Calculated properties

BaAu (Pnma), (101) surface, ending in Ba over BaAu
functional: r2SCAN
E_vac − E_F: 2.21 eV

LaCoAsN (P4/nmm), (001) surface, ending in La over N
functional: r2SCAN
E_vac − E_F: 1.94 eV

magnetite (Fe3O4), (110) surface, terminated by Fe2O2 over FeO2
functional: r2SCAN
E_vac − E_F: 4.41 eV
measured: Fe3O4 (magnetite, Fd-3m): work function = 5.2 eV (approximate value)

Zr2TiZn3 (P4/mmm), (001) surface, ending in Zr over Zn
functional: r2SCAN
E_vac − E_F: 4.07 eV

Y10NiAl3(10-11) slab (P63/mmc, No. 194), terminated by Y over 2 Al
functional: r2SCAN
E_vac − E_F: 3.16 eV

Fe2Al(0001) slab (P-3m1, No. 164), terminated by Al over Fe
functional: r2SCAN
E_vac − E_F: 4.07 eV

NiAs-type CrSb(0001) slab, terminated by half a layer of Cr over Sb
functional: r2SCAN
E_vac − E_F: 3.70 eV

SrCo2Ge2 (I4/mmm), (103) surface, ending in Co over Ge
functional: r2SCAN
E_vac − E_F: 3.63 eV

Ti4MoC4(110) slab (I4/m, No. 87), terminated by TiC over C
functional: r2SCAN
E_vac − E_F: 3.93 eV

Hf2ZrC3(10-10) slab (P-3m1, No. 164), terminated by C (out of HfC) over Hf (out of HfC) and ZrC
functional: r2SCAN
E_vac − E_F: 4.96 eV

Mo5SiB2 (T2), (110) surface, terminated by half a layer of Mo over B
functional: r2SCAN
E_vac − E_F: 4.28 eV

ordered Zr0.75Ti0.25N(210) slab (Pm-3m, No. 221), terminated by Zr2N2 over ZrTiN2
functional: r2SCAN
E_vac − E_F: 2.42 eV

Pd2MnSn(110) slab (Fm-3m, No. 225), terminated by Pd2MnSn over Pd2MnSn
functional: r2SCAN
E_vac − E_F: 4.45 eV

Ba4CaMg(001) slab (P4/mmm, No. 123), terminated by Ba over Mg
functional: r2SCAN
E_vac − E_F: 2.45 eV

Fe5B3(101) slab (I4/mcm, No. 140), terminated by half a layer of B over Fe, B and Fe
functional: r2SCAN
E_vac − E_F: 4.59 eV

CeCo2Si2(101) slab (I4/mmm, No. 139), terminated by Si over Co
functional: r2SCAN
E_vac − E_F: 4.76 eV